Calculated properties

## surface step Ti(N(CH₃)₂)2(NH₃)Cl₂* → Ti(N(CH₃)₂)2(NH₃)Cl* + Cl* on the mixed N/Ti-terminated TiN(100) surface
rev-vdW-DF2 results
d(Ti–Cl) at the transition state for the bond being cleaved: 3.87 Å
abs(ν_imag) at the TS, rigid slab: 68 1/cm
total net Bader charge of the adsorbed species in the TS geometry: -0.86 e
ZPE correction to the forward barrier: -0.01 eV

## elementary step Ti(CH₃)Cl₃* → Ti(CH₃)Cl₂* + Cl* on the Al-terminated (110) surface of Al₃Ti at a preadsorbed Al coverage of 17.1 nm⁻², simulation cell of 1.4 nm² in the surface plane
rev-vdW-DF2 results
remark: DFT didn't follow the whole path
d(Ti–Cl) at the transition state for the bond being cleaved: 2.83 Å
abs(ν_imag) at the TS, rigid slab: 19 1/cm
total net Bader charge of the adsorbed species in the TS geometry: -0.83 e
ZPE correction to the forward barrier: -0.01 eV